Simulation summary

- amorphous In-Ga oxide (In:Ga = 2:1), H atom (of a hydroxyl; nearest O at 0.975 and 1.81 Å; its O has In at 2.11 Å (which has 6 O), In at 2.14 Å (6 O), In at 2.35 Å (6 O)) at interstitial H (charge -1; as a hydroxyl; nearest metals In at 2.4 Å, In at 2.5 Å, In at 2.5 Å, In at 2.6 Å and Ga at 3.0 Å): LAK on r²SCAN geometries (remark: such values missed their lab check, which had only other elements; a learned potential made the glass; metals trap two of the electrons, and in HSE06 such forms are almost never as stable as charge +1; includes a lasting rearrangement of the glass) C_Q (e²qQ/h) of ²H 0.258 MHz, asymmetry ηQ of the quadrupole coupling tensor 0.05